Computed values

[HSE06 hybrid DFT] orthorhombic Ga5As3Se3 in No. 25, Ge_As defect (site 1 of 2), 1 of 12 replaced (remark: doubtful): cell spin magnetic moment = 0.000 μB, largest atomic spin magnetic moment = 0.000 μB
[DFT (PBEsol)] tetragonal Mn-Pt-Pd compound MnPt4Pd3 in No. 139, neutral Pt_Mn defect, 32 atoms/cell (remark: doubtful): cell spin magnetic moment = 12.84 μB
[rMS-RPBEl] hexagonal perovskite Nb4Ba5O15, Ca_Nb defect (3-fold site), 1 of 4 replaced: cell spin magnetic moment = 3.002 μB, largest atomic spin magnetic moment = 0.832 μB
[DFT (PBEsol)] rhombohedral NiB2SiO6 in No. 148, Fe_Ni defect, 1 of 7 replaced: cell spin magnetic moment = 16 μB, largest atomic spin magnetic moment = 3.602 μB
[DFT (PBEsol)] Al5B2N7 in R3m, C substituting for N (site 5 of 7), 3.57% C (remark: doubtful): cell spin magnetic moment = 0.120 μB, largest atomic spin magnetic moment = 0.031 μB
[DFT (PBEsol)] orthorhombic cesium silver vanadium sulfide Cs2AgVS4 in No. 70, Sn_V defect, 1 of 4 replaced (remark: doubtful): cell spin magnetic moment = 0.992 μB
[DFT (PBEsol)] monoclinic Cu2SiS3 in No. 9, Si-site vanadium, 25% V substitution: cell spin magnetic moment = 1 μB, largest atomic spin magnetic moment = 0.966 μB
[r²SCAN+rVV10] monoclinic rubidium chromium chloride RbCrCl3 in No. 15, Sb_Cr defect (site 2 of 2), 1 of 8 replaced (remark: not the ground state): cell spin magnetic moment = 29 μB, largest atomic spin magnetic moment = 3.582 μB
[BLYP+D3] cubic rubidium potassium mercury telluride RbKHgTe in No. 216, Sr_K defect, 1 of 8 replaced (remark: doubtful): cell spin magnetic moment = 0.000 μB, largest atomic spin magnetic moment = 0.000 μB
[DFT (PBEsol)] monoclinic yttrium scandium niobium oxide YScNb2O8 in No. 5, Cl_O defect (site 4 of 4), 1 of 16 replaced: cell spin magnetic moment = 1 μB, largest atomic spin magnetic moment = 0.378 μB
[r2SCAN meta-GGA] triclinic tin titanium oxide SnTiO3 in No. 2, Ti-site vanadium, 1 of 6 replaced: cell spin magnetic moment = 1 μB, largest atomic spin magnetic moment = 0.807 μB
[DFT (PBEsol)] Pt3Al in I4/mcm, Fe substituting for Al, 1 in 8 (remark: doubtful): cell spin magnetic moment = 4.74 μB
[r2SCAN meta-GGA] Mo3InS3 in P63/m, neutral Mo-on-In antisite, 28-atom cell: cell spin magnetic moment = 5 μB, largest atomic spin magnetic moment = 2.942 μB
[rVV10] monoclinic AgNCO in No. 11, Sb_Ag defect, 1 of 8 replaced: cell spin magnetic moment = 2 μB, largest atomic spin magnetic moment = 0.464 μB
[mBJ] orthorhombic ordered WSe1.5Te0.5 in No. 25, Bi_Te defect, 1 of 4 replaced: cell spin magnetic moment = 0.924 μB, largest atomic spin magnetic moment = 0.212 μB
[DFT (PBEsol)] monoclinic rubidium iron oxide Rb3FeO3 in No. 12, In_Fe defect, 1 of 4 replaced: cell spin magnetic moment = 5 μB, largest atomic spin magnetic moment = 3.516 μB